First-principles data

a-SiO2 with Si-CH3 species at an areal density of 4.1 nm⁻², etch step (*O)3Si(CH3) + HF(g) + NH3(g) → (*O)3SiF + CH4(g) + NH3(g) (HF replacing CH3, with NH3 as the proton's relay), at the Si that starts bonded to O at 1.61, O at 1.64, O at 1.66 and C at 1.84 Å, whose 1.84 Å bond breaks, 1.45 nm² cell / HSE06-D3(BJ)//r²SCAN+rVV10 with a CCSD(T) cluster correction (remark: not checked against measurements; one patch of a glass that a learned potential made; one site of one small amorphous model) / co-adsorption energy of both molecules before reaction (negative if bound): -1.02 eV